According to PBE+D3(BJ), ZrSnSe4 [P2/m] (on the lattice of TiSnSe4) has a DOS near EF (about ±0.2 eV) of 0.243 states/eV per atom. According to PBEsol, hcp Mg (-1.6% isotropic strain within the (11-20) plane) has a DOS near EF (about ±0.2 eV) of 0.379 states/eV per atom, a strain-induced change in total energy of 3.164 meV per atom and a half-trace of the in-plane stress tensor (compression negative) of -1.396 GPa. According to PBEsol, LaIr5 [No. 191] has a DOS near EF (about ±0.2 eV) of 1.318 states/eV per atom. At the r²SCAN level, Rh shows a DOS near EF (about ±0.2 eV) of 1.292 states/eV per atom and a Fermi velocity averaged over the Fermi surface of 6.189 10⁵ m/s.